First-principles data

crystal	symmetry	case	theory	remark	result
diffusion of Zn atoms along the Σ5 (310) symmetric tilt grain boundary ([001] tilt axis) in bcc Mo	-	-	DFT-PBEsol	the same calculation in r2SCAN missed its lab check	E_seg relative to the most stable bulk Mo site (negative = bound) -0.30 eV
As2Se3	C2/m	Be on As's site, on the 4i site with 6 Se neighbours at a mean 2.68 Å	r2SCAN+rVV10	-	Bader charge of the Be atom in charge state +1 1.63 e; Bader charge of the Be atom in charge state -1 1.63 e
ruthenium monosilicide	Pm3̄m, cubic	dissolved Mn, chemical potentials bounded by the elemental phases or spontaneous vacancy formation, competing compounds not considered	PBEsol on r2SCAN geometries	not checked against measurements	Ru-rich equilibrium activation enthalpy of interstitial diffusion, with its most stable site as the zero of energy 6.42 eV; Si-rich equilibrium activation enthalpy of interstitial diffusion, with its most stable site as the zero of energy 7.35 eV
individual nickel atom adsorbed on the (111) surface of silver under an equibiaxial compressive strain of 3%	-	-	transition-state theory on r2SCAN+rVV10	not checked against measurements; only a scale, as the barrier is under 3 kT	adatom hop rate per path along the easy diffusion direction at 25 °C 2.4e+11 s⁻¹; adatom hop rate per path along the easy diffusion direction at 100 °C 3.7e+11 s⁻¹; adatom hop rate per path along the easy diffusion direction at 250 °C 5.9e+11 s⁻¹; adatom hop rate per path along the easy diffusion direction at 400 °C 7.8e+11 s⁻¹